Simulation summary

FeCo5Ga4 (P4/mmm), (110) surface, 4.0 Å film
functional: DFT-PBEsol
WF: 4.80 eV

Pt5S5Se4Te (P3m1, trigonal), neutral selenium vacancy (site 4 of 4), 45 atoms per supercell
functional: r2SCAN+rVV10
density of states within about 0.4 eV of the Fermi energy: 0.270 states/eV per atom

TaNiGa (P-6m2, hexagonal)
functional: PET-OMat-S (machine-learned potential)
bulk modulus: 176 GPa

Y8Ge5Sn (I-4, tetragonal)
functional: DFT-PBEsol
density of states within about 0.4 eV of the Fermi energy: 0.439 states/eV per atom

Mg2Pt5Sb (Pbam, orthorhombic), neutral interstitial helium atom, 32 atoms per supercell
functional: r2SCAN+SOC
density of states within about 0.4 eV of the Fermi energy: 0.339 states/eV per atom

germanium diselenide (Fdd2, orthorhombic), beryllium at the germanium position (site 2 of 2), on 1 of 12 sublattice sites
functional: DFT-r2SCAN
average distance from the dopant site to its 4 nearest neighbors: 2.254 Å
relative change in volume per atom: 6.830 %

Ta8Sn (I4/mmm, tetragonal), (100) surface, 14.7 Å slab
functional: r2SCAN+SOC
WF: 4.06 eV

Au2Ga2Sb (P63/mmc)
functional: r2SCAN+SOC
V/N: 20.8 Å^3/atom

Au3VSe4 (P-43m), Sb substituting for Se, 1 in 16
functional: AM05
remark: doubtful: it includes the strain energy of another functional's geometry
substitution energy E_sub: 0.88 eV

IrO2 (P42/mnm), Co substituting for Ir, 6.25% Co
functional: DFT-r2SCAN
length of lattice vector a: 4.476 Å
lattice parameter c: 3.142 Å
average distance from the dopant site to its 6 nearest neighbors: 1.924 Å
relative change in volume per atom: -1.113 %

MgNbCo2 (Fm-3m, cubic)
functional: rVV10+SOC
density of states within about 0.2 eV of the Fermi energy: 0.548 states/eV per atom
maximum spin magnetic moment on a single atom: 0.632 μB
largest magnitude of the atomic orbital moment μL: 0.020 μB

In2GaTeSe2, neutral gallium vacancy (next to 1 In and 3 Te) in a sheet, 36 atoms per supercell
functional: DFT-PBEsol
remark: doubtful
net magnetic moment of the simulation cell (spin only): 0.500 μB
maximum spin magnetic moment on a single atom: 0.155 μB

CuAl2-type iron digermanide, lithium at the iron position, on 1 of 8 sublattice sites
functional: DFT-r2SCAN
length of lattice vector a: 5.924 Å
lattice parameter c: 4.958 Å
average distance from the dopant site to its 10 nearest neighbors: 2.614 Å
relative change in volume per atom: 0.925 %

OsTlO3 (R-3, rhombohedral), (11-20) surface, 5.4 Å slab
functional: DFT-r2SCAN
electron affinity: 3.35 eV

Ca7Pd2Au2 (Imm2, orthorhombic), (010) surface, 22.9 Å slab
functional: GAM
WF: 3.09 eV

Y2RuCo (Fm-3m), (110) surface, 14.1 Å film
functional: DFT (LDA)
density of states within about 0.2 eV of the Fermi energy: 0.955 states/eV per atom

Sb6Se2Te7 (Cm, monoclinic), neutral tellurium antisite on the selenium site (6-fold site), 45 atoms per supercell
functional: DFT (LDA)
theoretical E_LUMO − E_HOMO: 0.121 eV

Hg2Zn4S2Te3Se (Cm, monoclinic)
functional: DFT-PBEsol
ΔE_mix vs. P3m1 HgZn2SSe2 and P3m1 HgZn2STe2: 1.91 meV atom⁻¹

La4RhPd (P4/mcc, tetragonal), neutral interstitial oxygen atom, 24-atom supercell, referenced to the pure elements
functional: DFT-PBEsol
ΔEf: -5.09 eV

ScInTe3 (Cmc21), sheet, 1 layer
functional: r2SCAN+rVV10
hole eff. mass (directional harmonic avg.): 0.240 m0

copper(I) tetracyanoborate (P-43m, cubic), tantalum at the copper position, on 1 of 4 sublattice sites
functional: evGW0@r2SCAN
remark: doubtful
theoretical widest gap in the density of states around EF: 2.155 eV

V2Mo2Al3 (R-3m, rhombohedral)
functional: PET-OMAD-S (machine-learned potential)
elastic tensor component C44: 46.65 GPa
Hill-averaged Poisson ratio: 0.362
polycrystalline P-wave velocity: 6.206 km/s
shear sound speed (polycrystalline): 2.886 km/s
Debye temperature from elastic constants: 399.0 K

Nb6SnS8 (P-3, trigonal)
functional: DFT-PBEsol
length of lattice vector a: 9.474 Å
lattice parameter c: 3.355 Å

Hf2ZrRu3Ge2Si (Amm2, orthorhombic)
functional: DFT-r2SCAN
mean bond length at the Zr site for 11-fold coordination: 2.894 Å